Rb2UZrO6 [Fm-3m, No. 225] was studied in DFT (LDA), where its electronic permittivity equals 5.22, its lowest optical vibration at Γ equals 118 cm⁻¹, its highest vibration at Γ, with the longitudinal shift equals 821 cm⁻¹ and its mean frequency of the polar vibrations equals 244 cm⁻¹.

LaThN2Br [P2/m] was studied in DFT-HSE06, where its calculated least direct gap equals 2.50 eV.